Simulation summary

When zincblende BeS (space group F$\bar{4}$3m) (biaxially strained by +3% in the (001) plane) is calculated with PBEsol on HSE06 bands + SOC, the isotropic average of the electron mobility at T = 300 K is 448.9 cm2/V·s, the electron mobility at 300 K averaged over directions in the strained plane is 551.1 cm2/V·s, the out-of-plane component of the electron mobility μ$_{n}$ under in-plane strain (300 K) is 244.4 cm2/V·s, the direction-averaged hole drift mobility at 300 K is 221.0 cm2/V·s, the mean mobility of holes parallel to the strained plane at 300 K is 206.3 cm2/V·s and the out-of-plane hole mobility at 300 K (normal to the strain plane) is 250.3 cm2/V·s. We ran PBEsol on HSE06 bands + SOC on ScGa$_{2}$AlN$_{4}$ (space group P$\bar{4}$m2) and found that its isotropic average of the electron mobility at T = 300 K is 732.2 cm2/V·s, its electron mobility in the ab plane at 300 K is 810.2 cm2/V·s, its μ$_{n}$ (∥ c, T = 300 K) is 576.2 cm2/V·s, its electron mobility at 300 K averaged over directions in the strained plane is 693.2 cm2/V·s, its out-of-plane component of the electron mobility μ$_{n}$ under in-plane strain (300 K) is 810.2 cm2/V·s and its direction-averaged hole drift mobility at 300 K is 82.83 cm2/V·s. In the lab, In0.5Al0.5P (alloy, F-43m) shows an electron mobility of 400 cm²/(V s) (1e+17 carriers per cm³, 300 K, n-type, Se-doped). When CuPt-type In$_{0.5}$Al$_{0.5}$P ([0001] axis strained uniaxially by +1%) is calculated with PBEsol on HSE06 bands + SOC, the isotropic average of the electron mobility at T = 300 K is 326.4 cm2/V·s, the electron mobility parallel to the applied stress at 300 K is 417.8 cm2/V·s, the electron mobility μ$_{e}$ at 300 K averaged over directions normal to the stress axis is 280.6 cm2/V·s, the direction-averaged hole drift mobility at 300 K is 167.9 cm2/V·s and the average hole mobility perpendicular to the stress at 300 K is 223.6 cm2/V·s. We ran PBEsol on HSE06 bands + SOC on Ge$_{2}$Si (space group I$\bar{4}$m2) (under +3% shear between [001] and [110]) (remark: doubtful) and found that its isotropic average of the electron mobility at T = 300 K is 537.6 cm2/V·s. When BTe (space group R$\bar{3}$m) is calculated with PBEsol on HSE06 bands + SOC, the isotropic average of the electron mobility at T = 300 K is 479.4 cm2/V·s, the electron mobility in the ab plane at 300 K is 621.5 cm2/V·s, the μ$_{n}$ (∥ c, T = 300 K) is 195.4 cm2/V·s, the direction-averaged hole drift mobility at 300 K is 567.2 cm2/V·s, the mobility of holes parallel to the basal plane at T = 300 K is 567.9 cm2/V·s and the 300 K hole mobility along the crystallographic c axis is 566.0 cm2/V·s. We ran PBEsol on HSE06 bands + SOC on NaIrSSe (space group R3m) and found that its isotropic average of the electron mobility at T = 300 K is 192.0 cm2/V·s, its electron mobility in the ab plane at 300 K is 225.8 cm2/V·s, its μ$_{n}$ (∥ c, T = 300 K) is 124.3 cm2/V·s, its direction-averaged hole drift mobility at 300 K is 21.62 cm2/V·s, its mobility of holes parallel to the basal plane at T = 300 K is 26.61 cm2/V·s and its 300 K hole mobility along the crystallographic c axis is 11.65 cm2/V·s. When ordered Si$_{0.5}$Ge$_{0.5}$ (space group P4$_{3}$22) is calculated with PBEsol on HSE06 bands + SOC (remark: doubtful), the isotropic average of the electron mobility at T = 300 K is 375.3 cm2/V·s, the electron mobility in the ab plane at 300 K is 419.4 cm2/V·s, the μ$_{n}$ (∥ c, T = 300 K) is 287.3 cm2/V·s, the electron mobility parallel to the applied stress at 300 K is 287.3 cm2/V·s and the electron mobility μ$_{e}$ at 300 K averaged over directions normal to the stress axis is 419.4 cm2/V·s. When SrHgAsH (space group P3m1) is calculated with PBEsol on HSE06 bands + SOC, the isotropic average of the electron mobility at T = 300 K is 480.6 cm2/V·s, the electron mobility in the ab plane at 300 K is 590.9 cm2/V·s, the μ$_{n}$ (∥ c, T = 300 K) is 259.9 cm2/V·s, the direction-averaged hole drift mobility at 300 K is 105.4 cm2/V·s, the mobility of holes parallel to the basal plane at T = 300 K is 135.7 cm2/V·s and the 300 K hole mobility along the crystallographic c axis is 44.75 cm2/V·s. We ran PBEsol on HSE06 bands + SOC on ordered GaTe$_{0.5}$S$_{0.5}$ (space group R3m) (under an applied pressure of 1 GPa) and found that its isotropic average of the electron mobility at T = 300 K is 642.1 cm2/V·s, its electron mobility in the ab plane at 300 K is 538.0 cm2/V·s, its μ$_{n}$ (∥ c, T = 300 K) is 850.1 cm2/V·s, its direction-averaged hole drift mobility at 300 K is 130.5 cm2/V·s, its mobility of holes parallel to the basal plane at T = 300 K is 182.8 cm2/V·s and its 300 K hole mobility along the crystallographic c axis is 25.86 cm2/V·s. When KGeSb (space group P3m1) is calculated with PBEsol on HSE06 bands + SOC, the isotropic average of the electron mobility at T = 300 K is 3111 cm2/V·s, the electron mobility in the ab plane at 300 K is 3713 cm2/V·s, the μ$_{n}$ (∥ c, T = 300 K) is 1908 cm2/V·s, the direction-averaged hole drift mobility at 300 K is 297.5 cm2/V·s, the mobility of holes parallel to the basal plane at T = 300 K is 162.0 cm2/V·s and the 300 K hole mobility along the crystallographic c axis is 568.4 cm2/V·s. In the lab, unstrained MgO (Fm-3m) shows an electron mobility of 10 cm²/(V s). When MgO (space group Fm-3m) (+1% uniaxial strain along [001]) is calculated with PBEsol on HSE06 bands + SOC, the isotropic average of the electron mobility at T = 300 K is 307.1 cm2/V·s, the electron mobility parallel to the applied stress at 300 K is 301.9 cm2/V·s and the electron mobility μ$_{e}$ at 300 K averaged over directions normal to the stress axis is 309.7 cm2/V·s. We ran PBEsol on HSE06 bands + SOC on ScPdAs (space group F$\bar{4}$3m) and found that its isotropic average of the electron mobility at T = 300 K is 70.13 cm2/V·s and its direction-averaged hole drift mobility at 300 K is 943.4 cm2/V·s. When 1T-HfS$_{2}$ (space group P$\bar{3}$m1) (under +1.2% shear between [1$\bar{1}$00] and [11$\bar{2}$0]) is calculated with PBEsol on HSE06 bands + SOC, the isotropic average of the electron mobility at T = 300 K is 29.13 cm2/V·s and the direction-averaged hole drift mobility at 300 K is 21.98 cm2/V·s. We ran PBEsol on HSE06 bands + SOC on CdAlSbSe (space group R3m) (-2.4% biaxial strain in the (0001) plane) and found that its isotropic average of the electron mobility at T = 300 K is 1154 cm2/V·s, its electron mobility at 300 K averaged over directions in the strained plane is 1033 cm2/V·s, its out-of-plane component of the electron mobility μ$_{n}$ under in-plane strain (300 K) is 1396 cm2/V·s, its direction-averaged hole drift mobility at 300 K is 289.7 cm2/V·s, its mean mobility of holes parallel to the strained plane at 300 K is 404.0 cm2/V·s and its out-of-plane hole mobility at 300 K (normal to the strain plane) is 60.96 cm2/V·s. Measurements on GeS (orthorhombic, Pnma) find a hole mobility of 90 cm²/(V s). When GeS (space group Cmc21) is calculated with PBEsol on HSE06 bands + SOC, the isotropic average of the electron mobility at T = 300 K is 142.7 cm2/V·s and the direction-averaged hole drift mobility at 300 K is 113.5 cm2/V·s. We ran PBEsol on HSE06 bands + SOC on ordered Mg$_{0.5}$Zn$_{0.5}$O (space group P6$_{3}$mc) (under an applied pressure of 3 GPa) and found that its isotropic average of the electron mobility at T = 300 K is 231.3 cm2/V·s, its electron mobility in the ab plane at 300 K is 251.4 cm2/V·s and its μ$_{n}$ (∥ c, T = 300 K) is 190.9 cm2/V·s. We ran PBEsol on HSE06 bands + SOC on ScIn2AlN4 (space group R-3m) (+1.2% biaxial strain in the (0001) plane) and found that its isotropic average of the electron mobility at T = 300 K is 839.3 cm2/V·s, its electron mobility at 300 K averaged over directions in the strained plane is 801.1 cm2/V·s, its out-of-plane component of the electron mobility μ$_{n}$ under in-plane strain (300 K) is 915.8 cm2/V·s, its direction-averaged hole drift mobility at 300 K is 49.65 cm2/V·s, its mean mobility of holes parallel to the strained plane at 300 K is 30.75 cm2/V·s and its out-of-plane hole mobility at 300 K (normal to the strain plane) is 87.44 cm2/V·s. When ordered CaS$_{0.5}$Se$_{0.5}$ (space group P4/mmm) (biaxially strained by +0.75% in the (001) plane) is calculated with PBEsol on HSE06 bands + SOC, the isotropic average of the electron mobility at T = 300 K is 62.92 cm2/V·s, the electron mobility at 300 K averaged over directions in the strained plane is 65.24 cm2/V·s and the out-of-plane component of the electron mobility μ$_{n}$ under in-plane strain (300 K) is 58.27 cm2/V·s. We ran PBEsol on HSE06 bands + SOC on ordered Ge$_{0.5}$Si$_{0.5}$C (space group P$\bar{6}$m2) ([11$\bar{2}$0] axis strained uniaxially by -0.5%) and found that its isotropic average of the electron mobility at T = 300 K is 168.3 cm2/V·s, its electron mobility parallel to the applied stress at 300 K is 230.5 cm2/V·s, its electron mobility μ$_{e}$ at 300 K averaged over directions normal to the stress axis is 137.3 cm2/V·s, its direction-averaged hole drift mobility at 300 K is 65.54 cm2/V·s, its μ$_{p}$ (∥ stress, 300 K) is 91.75 cm2/V·s and its average hole mobility perpendicular to the stress at 300 K is 52.44 cm2/V·s. We ran PBEsol on HSE06 bands + SOC on ordered Hf$_{0.5}$Zr$_{0.5}$S$_{2}$ (space group C2/m) ([010] axis strained uniaxially by -1.5%) and found that its isotropic average of the electron mobility at T = 300 K is 54.15 cm2/V·s, its electron mobility parallel to the applied stress at 300 K is 82.36 cm2/V·s, its electron mobility μ$_{e}$ at 300 K averaged over directions normal to the stress axis is 40.04 cm2/V·s, its direction-averaged hole drift mobility at 300 K is 29.89 cm2/V·s, its μ$_{p}$ (∥ stress, 300 K) is 40.26 cm2/V·s and its average hole mobility perpendicular to the stress at 300 K is 24.70 cm2/V·s. When GaAl$_{2}$As$_{3}$ (space group I$\bar{4}$m2) is calculated with PBEsol on HSE06 bands + SOC, the isotropic average of the electron mobility at T = 300 K is 401.2 cm2/V·s, the electron mobility in the ab plane at 300 K is 392.8 cm2/V·s, the μ$_{n}$ (∥ c, T = 300 K) is 418.1 cm2/V·s, the electron mobility parallel to the applied stress at 300 K is 418.1 cm2/V·s, the electron mobility μ$_{e}$ at 300 K averaged over directions normal to the stress axis is 392.8 cm2/V·s and the direction-averaged hole drift mobility at 300 K is 246.4 cm2/V·s. We ran PBEsol on HSE06 bands + SOC on 3R-MoTe$_{2}$ (space group R3m) (under an applied pressure of 3 GPa) (remark: doubtful) and found that its isotropic average of the electron mobility at T = 300 K is 175.8 cm2/V·s, its electron mobility in the ab plane at 300 K is 152.1 cm2/V·s, its μ$_{n}$ (∥ c, T = 300 K) is 223.1 cm2/V·s and its 300 K hole mobility along the crystallographic c axis is 20.40 cm2/V·s. We ran PBEsol on HSE06 bands + SOC on Sc$_{2}$InAlN$_{4}$ (space group R$\bar{3}$m) and found that its isotropic average of the electron mobility at T = 300 K is 236.8 cm2/V·s, its electron mobility in the ab plane at 300 K is 240.4 cm2/V·s, its μ$_{n}$ (∥ c, T = 300 K) is 229.6 cm2/V·s, its electron mobility parallel to the applied stress at 300 K is 229.6 cm2/V·s, its electron mobility μ$_{e}$ at 300 K averaged over directions normal to the stress axis is 240.4 cm2/V·s and its direction-averaged hole drift mobility at 300 K is 131.0 cm2/V·s. In experiments on unstrained BeTe (zincblende, F-43m), the hole mobility is 20 cm²/(V s) (298 K). We ran PBEsol on HSE06 bands + SOC on zincblende BeTe (biaxially strained by -1.2% in the (110) plane) and found that its isotropic average of the electron mobility at T = 300 K is 465.8 cm2/V·s, its electron mobility at 300 K averaged over directions in the strained plane is 330.9 cm2/V·s, its out-of-plane component of the electron mobility μ$_{n}$ under in-plane strain (300 K) is 735.6 cm2/V·s, its direction-averaged hole drift mobility at 300 K is 821.8 cm2/V·s, its mean mobility of holes parallel to the strained plane at 300 K is 1002 cm2/V·s and its out-of-plane hole mobility at 300 K (normal to the strain plane) is 461.5 cm2/V·s. We ran PBEsol on HSE06 bands + SOC on Ga$_{2}$AlBN$_{4}$ (space group P$\bar{4}$2m) (under +1.5% shear between [100] and [001]) and found that its isotropic average of the electron mobility at T = 300 K is 823.1 cm2/V·s and its direction-averaged hole drift mobility at 300 K is 82.60 cm2/V·s. In the lab, unstrained ZnS (phase not stated) shows an electron mobility of 0.014 m²/(V s) (293 K). In the lab, unstrained ZnS (β, zincblende, F-43m) shows a hole mobility of 10 cm²/(V s). When wurtzite ZnS (space group P6$_{3}$mc) (under +3% shear between [0001] and [11$\bar{2}$0]) is calculated with PBEsol on HSE06 bands + SOC, the isotropic average of the electron mobility at T = 300 K is 437.4 cm2/V·s and the direction-averaged hole drift mobility at 300 K is 45.31 cm2/V·s. In experiments on InN (wurtzite, P63mc), the electron mobility is 3200 cm²/(V s) (298 K, low doping). When wurtzite InN (space group P6$_{3}$mc) (under +4.5% shear between [1$\bar{1}$00] and [0001]) is calculated with PBEsol on HSE06 bands + SOC (remark: doubtful: the differences between the cells may be largely numerical noise or rounding), the isotropic average of the electron mobility at T = 300 K is 5670 cm2/V·s. When zincblende BeO (biaxially strained by +1% in the (110) plane) is calculated with PBEsol on HSE06 bands + SOC, the isotropic average of the electron mobility at T = 300 K is 794.7 cm2/V·s, the electron mobility at 300 K averaged over directions in the strained plane is 822.7 cm2/V·s and the out-of-plane component of the electron mobility μ$_{n}$ under in-plane strain (300 K) is 738.7 cm2/V·s. We ran PBEsol on HSE06 bands + SOC on ordered Sc$_{0.75}$Ga$_{0.25}$N (space group Pmmm) (biaxially strained by +1.6% in the (010) plane) and found that its isotropic average of the electron mobility at T = 300 K is 349.0 cm2/V·s, its electron mobility at 300 K averaged over directions in the strained plane is 476.4 cm2/V·s and its out-of-plane component of the electron mobility μ$_{n}$ under in-plane strain (300 K) is 94.09 cm2/V·s. When BaPdH$_{2}$ (space group R$\bar{3}$m) is calculated with PBEsol on HSE06 bands + SOC, the isotropic average of the electron mobility at T = 300 K is 59.05 cm2/V·s, the electron mobility in the ab plane at 300 K is 74.80 cm2/V·s and the μ$_{n}$ (∥ c, T = 300 K) is 27.53 cm2/V·s. We ran PBEsol on HSE06 bands + SOC on GaAlB$_{2}$N$_{4}$ (space group Amm2) (biaxially strained by -1.5% in the (001) plane) and found that its isotropic average of the electron mobility at T = 300 K is 321.6 cm2/V·s, its electron mobility at 300 K averaged over directions in the strained plane is 209.5 cm2/V·s, its out-of-plane component of the electron mobility μ$_{n}$ under in-plane strain (300 K) is 545.9 cm2/V·s, its direction-averaged hole drift mobility at 300 K is 156.3 cm2/V·s, its mean mobility of holes parallel to the strained plane at 300 K is 181.7 cm2/V·s and its out-of-plane hole mobility at 300 K (normal to the strain plane) is 105.3 cm2/V·s. We ran PBEsol on HSE06 bands + SOC on rocksalt MgSe (biaxially strained by +4.5% in the (110) plane) and found that its isotropic average of the electron mobility at T = 300 K is 103.1 cm2/V·s, its electron mobility at 300 K averaged over directions in the strained plane is 103.4 cm2/V·s, its out-of-plane component of the electron mobility μ$_{n}$ under in-plane strain (300 K) is 102.5 cm2/V·s, its direction-averaged hole drift mobility at 300 K is 29.55 cm2/V·s, its mean mobility of holes parallel to the strained plane at 300 K is 13.39 cm2/V·s and its out-of-plane hole mobility at 300 K (normal to the strain plane) is 61.88 cm2/V·s.